Calculated properties

* ordered Sr₀.₅Ca₂.₅Mg₂ in P4/mmm: r2SCAN ε_2^inter(3 eV) 4.7, ε_2^inter(5 eV) 2.1
* Ga₆Zr₁₀C in P3̄1m: r2SCAN ε_2^inter(3 eV) 14, ε_2^inter(5 eV) 9.5